Compound  Symmetry  System  Theory  Remark  Total nitrogen spin population [electrons]  Total oxygen spin population [electrons]  Total silicon spin population [electrons]
Si2N2O  Cmc21  N on O's site next to N on O's site, charge -1, spin 1/2, about Cs symmetry  HSE06  this charge is never the stable one  0.98  0.01  0.01